When Se on O's site in wurtzite ZnO [P63mc] (neutral) is calculated with PBEsol, the Se self-force constant along the softest principal axis is 12.7 eV/Å², the on-site IFC of Se (intermediate axis) is 12.8 eV/Å² and the maximum principal value of the onsite force-constant tensor Φii of the selenium atom is 12.8 eV/Å². We ran transition-state theory on optB88-vdW//r2SCAN+rVV10 on the reaction O-[C4H12NSi]* + HfI4 → O-HfI3* + [C4H12NSi]I at a full inhibitor layer of bis(dimethylamino)dimethylsilane (bound by SiMe2(NMe2)2 + H* → SiC4H12N* + C2H7N; 2.1 per nm²), less one molecule per cell, on OH-terminated amorphous SiO2 (4.1 OH nm⁻²) (1.45 nm² slab cell, gas phase at 10 Pa) (remark: not checked against measurements; one patch of a glass that a learned potential made; the reference layer relaxed to a lower form; the slab has a lower form; with estimated vibrations) and found that its log10[k(250 °C)/s⁻¹] for the adsorbed precursor state reacting is -2.1. When a substitutional Mn impurity at the Hf site (Mn_Hf) in monoclinic hafnium oxide [P21/c] (total magnetic moment 3 μB for q = 0 and 4 μB for q = -1) is calculated with r²SCAN (remark: the host also self-traps holes; such values missed their lab check), the emission FWHM at 0 K for hole capture in charge state -1 is 0.51 eV. When one W atom on free-standing monolayer 1H-WSe2 with two Se vacancies, one in each face and as close as they can be is calculated with HSE06+rVV10 on r2SCAN+rVV10 geometries (remark: not checked against measurements; assumes that the spin changes freely; leaving the opening costs more), the through-sheet diffusion barrier from where the atom lands is 1.73 eV. When the reaction [C5H7O2]* + Hf(NMe2)4 → NMe2* + [C5H7O2]Hf(NMe2)3* (Hf(NMe2)4 = tetrakis(dimethylamido)hafnium) at a full inhibitor layer of acetylacetone (enol) (bound by Hacac + OH* → C5H7O2* + H2O; 2.8 per nm²) on Cu2O(100) with 5.6 bridging OH per nm² (a model of copper's native oxide) (1.43 nm² cell) is calculated with HSE06-D3(BJ)//r2SCAN+rVV10 (remark: not checked against measurements; from a constrained structure, not a true saddle), the ETS relative to the separated reactants is 1.55 eV and the activation barrier from the adsorbed state is 2.20 eV. We ran transition-state theory on r2SCAN+rVV10 on the reaction [C5H9O2]* + Hf(NMe2)4 → NMe2* + [C5H9O2]Hf(NMe2)3* (Hf(NMe2)4 = tetrakis(dimethylamido)hafnium) at a full inhibitor layer of pivalic acid (bound by tBuCOOH → C5H9O2* + ½ H2; 3.4 per nm²) on bare Cu(111) slab (1.48 nm² slab cell, gas phase at 10 Pa) (remark: not checked against measurements; from a constrained structure, not a true saddle; with estimated vibrations) and found that its log10 of the net rate per site in s⁻¹ at 150 °C, ignoring competing reactions is -22.1, its log10 of the net rate per site in s⁻¹ at 250 °C, ignoring competing reactions is -19.0 and its log10 of the net rate per site in s⁻¹ at 350 °C, ignoring competing reactions is -17.1. When gaseous FCN (name: cyanogen fluoride) is calculated with binary-encounter-Bethe (BEB) theory on Hartree-Fock orbitals with an ωB97M-V threshold (remark: not checked against measurements), the total ionisation cross section σ_ion for 15 eV electrons is 0.169 Å², the total ionisation cross section σ_ion for 20 eV electrons is 0.798 Å², the total ionisation cross section σ_ion for 30 eV electrons is 1.95 Å², the total ionisation cross section σ_ion for 50 eV electrons is 3.22 Å², the total ionisation cross section σ_ion for 70 eV electrons is 3.71 Å² and the total ionisation cross section σ_ion for 100 eV electrons is 3.87 Å². When a substrate-free Hf0.5Zr0.5O2 film with a thickness of 5 cation layers, cut parallel to the (111) plane of the polar Pca21 crystal ([001] polar axis, Hf and Zr on alternating atomic planes, H2O adsorbed on both surfaces at 6 per 45 Å² each) is calculated with r2SCAN on r2SCAN+rVV10 geometries (remark: not checked against measurements), the polymorph energy of the bulk from which the slab was cut, measured from the monoclinic (P21/c) bulk is 54.6 meV per cation. We ran r²SCAN on hydrogen interstitial (H_i) in amorphous Ga2O3 (q = -1, H attached to an O that binds Ga at 1.97 Å, 2.14 Å and 2.16 Å, with the second-nearest O 1.58 Å from H) (remark: a learned potential made the glass; this method's wavenumbers just missed their lab check) and found that its ν_O-H (harmonic) is 2983 cm^-1, its O–H bond length is 1.001 Å and its Bader charge of H is 0.64 e. When the reaction CH3C(CH2)(CH3)N* → CH3C(CH2)CH3* + N* on Mo/N-terminated β-Mo2N(001) is calculated with RPBE//rev-vdW-DF2, the Ea from the adsorbed reactant is 0.74 eV. When cyclo[C(C)CHCHCHCH] adsorbed on Ir(211) is calculated with RPBE//rev-vdW-DF2 (remark: the same calculation in rev-vdW-DF2 missed its lab check), the formation energy referenced to gas-phase CH4 and H2 is 7.08 eV. We ran transition-state theory on r2SCAN-D4//PBE0-D3(BJ) on the gas-phase reaction Hf(nBu)Cl3 → HfHCl3 + C4H8 (C4H8: 1-butene) (remark: not checked against measurements; the saddle lies below the separated products) and found that its log10 of the high-pressure-limit rate constant in s⁻¹ at 200 °C is -0.1, its log10 of the high-pressure-limit rate constant in s⁻¹ at 300 °C is 2.2 and its log10 of the high-pressure-limit rate constant in s⁻¹ at 400 °C is 3.8. When Si3H8* → SiH3SiHSiH3* + H* on the Si-terminated Mo3Si(110) surface is calculated with harmonic transition-state theory on rev-vdW-DF2 (remark: this method missed its lab check on barriers; it probably has a faster way to split), the log10 of the rate constant of the forward reaction in s⁻¹ at 200 °C is 9.0, the log10 of the rate constant of the forward reaction in s⁻¹ at 300 °C is 9.8, the log10 of the rate constant of the forward reaction in s⁻¹ at 400 °C is 10.3 and the common logarithm of the reaction probability per molecule striking the surface from the gas at 300 °C is 0.0. We ran B2GP-PLYP-D3(BJ)//ωB97X-D3(BJ) on the gas-phase dissociative ionization e⁻ + AlCl2(dmae) → AlCl2 + dmae⁺ (rearranged) + 2 e⁻ (dmae: 2-dimethylaminoethoxo) (remark: not checked against measurements) and found that its reaction threshold energy from thermochemistry at 0 K is 10.99 eV. We ran HSE06 ΔSCF on r2SCAN+rVV10 geometries on a surface Zr atom (bonded to 6 O, and to Cl of the adsorbate; 1.2 Å below the adsorbate-free surface's top heavy atom) beside reacted SiH2Cl2 (split into SiH2 (on O) and 2 × Cl (on Zr)) on hydroxylated (-111) surface of monoclinic ZrO2 with 4.5 bridging OH groups per nm² (surface coverage 0.75 nm⁻²) (remark: its lab check passed, but had no case like this; its calibration, in a metal, may not carry over; other products may be lower; less sure for a transition metal in a compound) and found that its Zr 3d5/2 XPS binding energy referred to the vacuum level of the surface before adsorption and calibrated to a single measured peak is 186.32 eV. We ran LDA on r2SCAN geometries on the γ-line for a rigid shift of 1/6[11-2] on the (111) plane of Si (silicon) [Fd-3m] (slip between the narrowly spaced planes (glide set), 2×10²⁰ valence-band holes per cubic centimetre) (remark: not checked against measurements) and found that its unstable stacking-fault energy, relaxed only along the normal is 1735 mJ/m² and its generalised stacking fault energy at complete slip, with relaxation restricted to the normal direction is 32.2 mJ/m². We ran transition-state theory on rev-vdW-DF2//r2SCAN+rVV10 on RuO4 adsorbed on a full inhibitor layer of 1,2,4-triazole (bound by triazole + NH2* → C2H2N3* + NH3; 3.4 per nm²) on amorphous Si3N4 with 4.3 NH2 and 4.3 NH per 100 Å² of surface (supercell area of 1.16 nm²) (remark: not checked against measurements; one patch of a glass that a learned potential made; the slab has a lower form; with estimated vibrations) and found that its activation energy of non-dissociative desorption at 250 °C (Arrhenius) is 0.37 eV, its log10 of the first-order rate constant for molecular desorption in s⁻¹ at 150 °C is 11.0, its log10 of the first-order rate constant for molecular desorption in s⁻¹ at 250 °C is 11.8 and its log10 of the first-order rate constant for molecular desorption in s⁻¹ at 350 °C is 12.4. When La,Gd-codoped polar orthorhombic (Pca2_1) ZrO2 with La on 3.12% and Gd on 3.12% of the cation sites and compensating vacancies on 1.56% of the O sites (zero stress, one Zr30LaGdO63 special quasirandom structure (SQS)) is calculated with r2SCAN+rVV10 (remark: not checked against measurements), the polycrystalline bulk modulus in the Hill approximation is 198 GPa and the shear modulus (Voigt–Reuss–Hill average) is 100 GPa. We ran scalar-relativistic MP2 on an isolated pair of neutral Cl and Br atoms (lowest electronic state found, head-on collision, by centre-of-mass energy) (remark: not checked against measurements) and found that its classical turning point at 1000 eV is 0.526 Å. We ran PBEsol on wz-GaN with a cation-site La concentration of 16.7% ((0001) film, +3% epitaxial strain, one Ga40La8N48 SQS supercell, single-domain state) (remark: the same calculation in r2SCAN+rVV10 missed its lab check) and found that its substrate-clamped piezoelectric constant d33,f in the out-of-plane direction is 5.52 pm/V. When interstitial O diffusion in TiAl3 (titanium trialuminide) [I4/mmm] (along the fastest diffusion direction, nearly isotropic) is calculated with PBEsol + harmonic transition-state theory on rescaled r2SCAN geometries and vibrations (remark: not checked against measurements), the common logarithm of the diffusion constant in m² s⁻¹ at 100 °C is -11.9, the common logarithm of the diffusion constant in m² s⁻¹ at 400 °C is -9.6, the common logarithm of the diffusion constant in m² s⁻¹ at 800 °C is -8.5, the activation energy for diffusion from the Arrhenius slope at 400 °C is 0.38 eV and the log₁₀[D₀/(m² s⁻¹)] at 400 °C is -6.8. When the aqueous oxidation of the Ge-Sn bond of GeH3-SnH3 (a cluster model of GeSn) by peracetic acid (3 further explicit waters, etchant at 1 mol/L, one-step oxidation) is calculated with ωB97M-V/SMD//B3LYP-D4 (remark: this method missed its lab check), the Gibbs free energy of the reactant complex relative to the separated reactants at 25 °C is 22.6 kJ/mol and the G(product complex) − G(separated reactants) at 25 °C is -347.3 kJ/mol. When Ru(tmm) adsorbed on Ru(0001) precovered with 11.8 O per nm² (1.02 nm² cell, tmm: trimethylenemethane) is calculated with r2SCAN+rVV10//rev-vdW-DF2 (remark: the same calculation in rev-vdW-DF2 missed its lab check on clean surfaces; it binds differently on the clean surface), the E_ads − E_ads(clean surface), positive if weaker is 1.38 eV. When a free pair of neutral sodium and tin atoms (lowest potential curve found, separated-atom asymptote set to zero) is calculated with scalar-relativistic LDA (remark: not checked against measurements), the interatomic potential at 0.25 Å is 6092.3 eV, the interatomic potential at 0.3 Å is 4021.2 eV, the interatomic potential at 0.35 Å is 2803.5 eV, the interatomic potential at 0.4 Å is 2002.8 eV, the interatomic potential at 0.45 Å is 1443.8 eV and the interatomic potential at 0.5 Å is 1058.0 eV.